Calculated properties

Task: estimate the DFT (r2SCAN) result for monoclinic Br4F2NbRb2 [C2/m] (remark: doubtful: a missing or small moment may come from starting with too little spin, or none).
Answer: density of states within about 0.2 eV of the Fermi level 0.510 states/eV per atom

Q: What does DFT (r2SCAN) give for the (100) surface of tetragonal CuGeSiTi [P4/nmm] (10.8 Å thick film)?
A: The density of states within about 0.2 eV of the Fermi level is 0.605 states/eV per atom.